Simulation summary

Compound	Space group	Method	Result
tetragonal CaLaMg2Ni intermetallic	P4/mmm	r2SCAN	Vzz(Ni) 15.3 ×10²¹ V/m²; ηQ(Ni) 0.00; Ni NQCC (absolute value) 59.8 MHz; highest zero-field quadrupole resonance frequency of the Ni nuclei 29.9 MHz
tetragonal Sc3Rh2Sn intermetallic	P4/mmm	r2SCAN	Vzz(Rh) 2.94 ×10²¹ V/m²; ηQ(Rh) 0.00; Vzz(Sn) -17.1 ×10²¹ V/m²; ηQ(Sn) 0.00